Computed values

amorphous-phase Zr2Al2O7, one H2 molecule, at one cell's bottleneck, in a ring of 3 Al, 2 Zr and 5 O atoms, centred 1.17 Å from the nearest atom of the undisturbed glass, closest contact H to O 1.74 Å
functional: r²SCAN+rVV10
remark: not checked against measurements; a learned potential made the glass; bonds of the glass change; for the intact gas, which may also react with the glass; a lower path may be missing
barrier to permeation (highest point of the easiest path through the glass, relative to the free gas): 2.17 eV
barrier to diffusion (highest point of the easiest path through the glass, relative to the lowest site): 2.05 eV
zero-point correction to the barrier to permeation: 0.21 eV

amorphous SiOₓ with x = 1.75 (modelled as Si40O70), one He atom
functional: r²SCAN+rVV10
remark: not checked against measurements; the glass is a bond-switching model
barrier to permeation (highest point of the easiest path through the glass, relative to the free gas, median over 5 cells): 0.22 eV
barrier to permeation with zero-point energy (highest point of the easiest path through the glass, relative to the free gas, median over 5 cells): 0.27 eV

amorphous Ta3N5, one Ar atom, at one cell's bottleneck, in a ring of 5 Ta and 5 N atoms, centred 0.77 Å from the nearest atom of the undisturbed glass, closest contact Ar to N 2.65 Å
functional: r²SCAN+rVV10
remark: not checked against measurements; a learned potential made the glass; bonds of the glass change; a lower path may be missing
barrier to permeation (highest point of the easiest path through the glass, relative to the free gas): 6.64 eV
barrier to diffusion (highest point of the easiest path through the glass, relative to the lowest site): 5.24 eV
zero-point correction to the barrier to permeation: 0.03 eV

amorphous-phase Na2Si2O5, one He atom, at one cell's bottleneck, in a ring of 3 Na, 2 Si and 5 O atoms, centred 1.96 Å from the nearest atom of the undisturbed glass, closest contact He to Na 2.12 Å
functional: r²SCAN on r²SCAN+rVV10 geometries
remark: not checked against measurements; a learned potential made the glass
barrier to permeation (highest point of the easiest path through the glass, relative to the free gas): 0.45 eV
barrier to diffusion (highest point of the easiest path through the glass, relative to the lowest site): 0.45 eV

amorphous-phase GeO2, one triplet O2 molecule, at one cell's bottleneck, in a ring of 8 Ge and 8 O atoms, centred 2.1 Å from the nearest atom of the undisturbed glass, closest contact O to O 2.54 Å
functional: PBE0-D3(BJ) on r²SCAN+rVV10 geometries
remark: not checked against measurements; a learned potential made the glass; the search can miss sites where the gas takes an electron or reacts
barrier to permeation (highest point of the easiest path through the glass, relative to the free gas): 0.62 eV
barrier to diffusion (highest point of the easiest path through the glass, relative to the lowest site): 0.82 eV

normal-density amorphous SiO2 generated by bond switching, one HF molecule, at one cell's bottleneck, in a ring of 7 Si and 7 O atoms, centred 2.38 Å from the nearest atom of the undisturbed glass, closest contact H to O 1.57 Å
functional: PBE0-D3(BJ) on r²SCAN+rVV10 geometries
remark: not checked against measurements; the glass is a bond-switching model
barrier to permeation (highest point of the easiest path through the glass, relative to the free gas): -0.06 eV
barrier to diffusion (highest point of the easiest path through the glass, relative to the lowest site): 0.44 eV

borosilicate glass (BSG) with 4 B atoms per 15 Si atoms (Si30B8O72 cell), one NH3 molecule, at one cell's bottleneck, in a ring of 8 Si, 2 B and 10 O atoms, centred 2.02 Å from the nearest atom of the undisturbed glass, closest contact H to O 2.28 Å
functional: PBE0-D3(BJ) on r²SCAN+rVV10 geometries
remark: not checked against measurements; the glass is a bond-switching model
barrier to permeation (highest point of the easiest path through the glass, relative to the free gas): 0.00 eV
barrier to diffusion (highest point of the easiest path through the glass, relative to the lowest site): 1.06 eV

amorphous-phase MgAl2O4, one H2 molecule, at one cell's bottleneck, in a ring of 2 Al, 2 Mg and 4 O atoms, centred 1.18 Å from the nearest atom of the undisturbed glass, closest contact H to Mg 1.86 Å
functional: PBE0-D3(BJ) on r²SCAN+rVV10 geometries
remark: not checked against measurements; a learned potential made the glass; bonds of the glass change
barrier to permeation (highest point of the easiest path through the glass, relative to the free gas): 1.45 eV
barrier to diffusion (highest point of the easiest path through the glass, relative to the lowest site): 1.38 eV